DFT-PBEsol predicts that tetragonal TiNb₂Mo₃ in P4/mmm, tetragonal has an E_form of -0.10 eV/atom. MACE-MPA-0 (machine-learned potential) gives Ba5Bi2O2 in C2/m an E_form of -1.63 eV/atom. DFT-PBEsol gives trigonal NiAuAgIn₂ in P3m1, trigonal an E_form of -0.07 eV/atom. PBEsol+D3(BJ) gives tetragonal Ag₈Sn in I4/mmm, tetragonal (remark: doubtful: it includes the strain energy of another functional's geometry) an E_form of 0.00 eV/atom. r2SCAN+D3(BJ) predicts that monoclinic ordered Hf₀.₇₅Zr₀.₂₅Cl₂ in Cm, monoclinic has an E_form of -1.91 eV/atom. r2SCAN+D3(BJ)+SOC predicts that orthorhombic ordered Cd₀.₂Hg₀.₈S₀.₂Se₀.₈ in Imm2, orthorhombic (remark: doubtful: it includes the strain energy of another functional's geometry) has an E_form of -0.35 eV/atom. PET-OMAD-S (machine-learned potential) predicts that tetragonal CaMgAgAu₄ in I-4m2, tetragonal has an E_form of -0.50 eV/atom. rVV10 gives a 2D sheet of monoclinic ordered PtS₀.₇₅Se₁.₂₅ in Cm, monoclinic (1L nanosheet) an E_form of -0.26 eV/atom. r2SCAN+D4 gives monoclinic MgZn₂InGaO₆ in Pm, monoclinic an E_form of -2.03 eV/atom. DFT-PBEsol gives tetragonal PbSe₂ in I4/mcm, tetragonal an E_form of -0.32 eV/atom. DFT-PBEsol gives tetragonal Cs₂AuH₅ in I4mm, tetragonal an E_form of -0.21 eV/atom. r2SCAN+rVV10+SOC predicts that trigonal ordered In₀.₂₅Al₀.₇₅As₀.₇₅Sb₀.₂₅ in P3m1, trigonal (remark: doubtful: it includes the strain energy of another functional's geometry) has an E_form of -0.41 eV/atom.